Calculations on the reaction Ru(chd)(CO)3 → Ru(chd)(CO)2* + CO* (Ru(chd)(CO)3 = tricarbonyl(1,3-cyclohexadiene)ruthenium) at a full inhibitor layer of acetylacetone (enol) (bound by Hacac → C5H7O2* + ½ H2; 3.4 per nm²) on bare TiN(100) (1.78 nm² cell, gas at 10 Pa) with transition-state theory on optB88-vdW//r²SCAN+rVV10 (remark: not checked against measurements; from a constrained structure, not a true saddle; with estimated vibrations) yield a log10 of the reaction probability per collision (250 °C) of -32.9. Calculations on Nb single atom + V_S(top) in free-standing 1H-TaS2 monolayer with rev-vdW-DF2 (remark: not checked against measurements) yield a barrier to pass through the sheet from its deepest site of 2.26 eV.